r²SCAN+rVV10 predicts that GaN(10-10) passivated by one OH on each outermost Ga and one H on each outermost N, with 2.0 HF per nm² adsorbed (0.99 nm² cell) (remark: a rebuilt layer, which a real surface needn't reach; from a provisional projection) has a mean F-Ga ICOHP (added F bonded to 1 Ga) of -5.70 eV and a mean F-Ga bond order ICOBI (added F bonded to 1 Ga) of 0.51.

r²SCAN+rVV10 gives InGaZnO4 (amorphous, initially bare) after HF adsorption to a surface coverage of 3.4 per square nanometer (1.16 nm² cell) (remark: a rebuilt layer, which a real surface needn't reach; from a provisional projection; one patch of a glass that a learned potential made) a mean F-Ga ICOHP (added F bonded to 1 Ga) of -6.91 eV and a mean F-Ga bond order ICOBI (added F bonded to 1 Ga) of 0.65.